Computed values

When diamond (Fd-3m structure) in which arsenic substitutes for 0.781% of the carbon atoms (1.4×10²¹ impurities per cubic centimeter) (periodic array of neutral dopants, at the undoped r2SCAN lattice, no spin-orbit coupling) is calculated with r2SCAN (remark: the same calculation in HSE06 missed its lab check), the computed change in E$_g$ on adding as many electrons to the undoped host in jellium is -0.007 eV, the electron optical effective mass (undoped host, same electron concentration, jellium background) is 0.410 m₀ and the unscreened plasma energy ħω_p of the undoped host at the same electron density in jellium is 2.16 eV.